At the harmonic transition-state theory on RPBE//rev-vdW-DF2 level, cyclo[CCCH2CH2CH(O)CCH2CH]* + O* → cyclo[CCCH2CH2CH(O)CCHCH]* + OH* on Ir(100) shows a log10 of the forward rate constant in s⁻¹ (200 °C, per site at unit coverages) of 2.0, a log10 of the forward rate constant in s⁻¹ (300 °C, per site at unit coverages) of 4.0, a log10 of the forward rate constant in s⁻¹ (400 °C, per site at unit coverages) of 5.3 and a log10 of the backward rate constant in s⁻¹ (300 °C, per site at unit coverages) of 1.8.

According to harmonic transition-state theory on RPBE//rev-vdW-DF2, the reaction Rh(MeCp)(chd)* → Rh(MeCp)* + chd* on Rh(211) precovered with 11.2 H per nm² (1.78 nm² cell, chd: 1,3-cyclohexadiene) (remark: an adsorbate's ring lies on the surface, and has nearly left its metal; DFT didn't follow the whole path; an earlier saddle may be higher; may be too fast, as any rise to the separated fragments isn't counted; the reactant is unbound in this method, so this means little) has a log10 of the forward rate constant in s⁻¹ (200 °C) of 3.3, a log10 of the forward rate constant in s⁻¹ (300 °C) of 4.9 and a log10 of the forward rate constant in s⁻¹ (400 °C) of 6.0.